First-principles data

r2SCAN-D4//ωB97X-D3(BJ) predicts that the EI fragmentation pathway GeH + e⁻ → Ge⁺ + H + 2e⁻ (gas phase) (remark: not checked against measurements) has a thermochemical onset at 0 K of 10.76 eV.